{"compound": "Sc2Au4ZnGa", "space_group": "R-3m", "system": "(10-10) surface, 4.0 Å film", "method": "HSE06", "calculated energy band gap [eV]": 0.00}
{"compound": "(110)-oriented NbRu3Co2Al4 surface", "space_group": "P4mm", "system": "8.5 Å film", "method": "BEEF-vdW", "remark": "doubtful: it includes the strain energy of another functional's geometry", "surface energy [J/m^2]": 2.14}